Calculated properties

HSE06 hybrid DFT run on CuAu-I ordered As₂GaIn, missing In atom, total magnetic moment 1 μB for q = 0 and 2 μB for q = -1 (remark: a lower electronic state was found; such barriers missed their lab check, and real ones can be far lower) finished: classical electron capture barrier at charge 0 from the configuration coordinate diagram = 0.03 eV, height of the crossing point above the initial-state minimum in the configuration coordinate diagram, hole capture at q = -1 = 0.02 eV
r2SCAN-D4//ωB97X-D3(BJ) run on gaseous c-C4H6F2, name: 1,1-difluorocyclobutane (remark: this method's mean absolute error is over its lab check's limit) finished: IP_vert = 10.85 eV
TASK on r2SCAN geometries run on Ge:Tl (Fd-3m, [Tl] = 6.8×10²⁰ cm⁻³, 1.56% of Ge sites), periodically repeated neutral dopants, lattice constants fixed at the undoped r2SCAN values, no SOC, L-point conduction band edge (remark: not checked against measurements) finished: VBM energy of the doped crystal relative to the pristine VBM, after alignment at the host cores = 0.177 eV, valence-band-edge spectral weight after doping = 91 %, projection of the VBM state onto Tl = 4.5 %, doping-induced conduction band edge shift (aligned at the host cores) = 0.055 eV, conduction-band-edge spectral weight after doping = 96 %, Tl share of the CB edge = 0.9 %
HSE06 ΔSCF run on Al₂O₃-covered Al₀.₂₅Ga₀.₇₅N(0001), O atom (bonded to 3 Al at 1.79 to 2.02 Å; 2.0 Å from the defect's centre; 4.1 Å into the amorphous Al2O3 from the interface at the Ga face (0001) of Al0.25Ga0.75N) at an O vacancy (charge 0; 4.8 Å into the amorphous Al2O3 from the interface at the Ga face (0001) of Al0.25Ga0.75N) in a stack (remark: atoms' shifts narrowly missed their lab check; one small model of the interface; the glass has partly ordered; atoms move off their sites) finished: ΔEB(O 1s) referenced to the average line position inside the a-Al₂O₃ layer without the defect = -0.68 eV